Computed values

According to r2SCAN meta-GGA, Y6C2TeSe3 (C2/m, monoclinic) has an electrons per atom (filled shells, Y 4d) of 2.0, an electrons per atom (filled shells, C 2p) of 3.4, a band centre from the Fermi level (filled shells, C 2p) of -2.13 eV, an electrons per atom (filled shells, Te 5s) of 1.6, a band centre from the Fermi level (filled shells, Te 5s) of -12.68 eV and an electrons per atom (filled shells, Te 5p) of 4.5. According to r2SCAN meta-GGA, AlAg2Mg3 (P4/mmm, tetragonal) has a bulk modulus of 65 GPa. According to r2SCAN meta-GGA, In5AuSr (P4/mmm, tetragonal) has a states at Fermi level with spin-orbit coupling of 0.42 per eV per atom. At the HSE06 hybrid DFT level, VSrCsBr6 (P312, trigonal) shows a calculated least direct gap of 2.86 eV. At the HSE06 hybrid DFT level, K2PtH4 (P42/mnm) shows a calculated least direct gap of 4.45 eV, a calculated band gap with spin-orbit coupling of 4.15 eV and a calculated least direct gap with spin-orbit coupling of 4.16 eV. At the r2SCAN meta-GGA level, Al7Mg (Fm-3m, cubic) (remark: metallic, and in good metals electrons carry most of the heat) shows a bulk over shear modulus of 1.79, a longitudinal sound speed of 7.40 km/s, a transverse sound speed of 4.19 km/s, a mean sound speed of 4.66 km/s, a Debye temperature of 544 K and a minimum lattice thermal conductivity of 1.3 W/(m K). According to r2SCAN meta-GGA, Rh2IrPt (Pmmm) has a colour CIELAB (L*) of 91, a colour CIELAB (a*) of -1, a colour CIELAB (b*) of 2 and a colour CIELAB (C*) of 2. According to r2SCAN+U, NbCe3O6Cl3 (P6_3/m, hexagonal) has a site moments (Ce) of 0.65 μB. At the r2SCAN+rVV10 shifted to the HSE06 gap level, CuK2P3S9 (P2_1/c, monoclinic) shows a refractive index at long wavelengths of 2.18, an electronic permittivity of 4.75, a refractive index at 589 nm of 2.28, a birefringence at long wavelengths of 0.058, a birefringence at 589 nm of 0.083 and a Abbe number of 15. At the r2SCAN meta-GGA level, Rh3Ti2Zr3 (Immm, orthorhombic) shows a magnetisation of 0.096 T and a spin polarisation at Fermi level of 4 %. According to r2SCAN meta-GGA, TaIrAl2 (P4/mmm) has an interband ε2 (0.5 eV) of 21, an interband ε2 (0.75 eV) of 27, an interband ε2 (1 eV) of 28, an interband ε2 (1.25 eV) of 27, an interband ε2 (1.5 eV) of 27 and an interband ε2 (2 eV) of 24. At the r2SCAN+rVV10 level, C7H4AsF7N4S3 (P-1, triclinic) shows a mean Bader basin volume (C) of 10.2 Å³, a mean Bader basin volume (H) of 6.1 Å³, a mean Bader basin volume (As) of 5.0 Å³, a mean Bader basin volume (N) of 15.5 Å³, a mean Bader basin volume (S) of 17.1 Å³ and a mean Bader basin volume (F) of 14.8 Å³.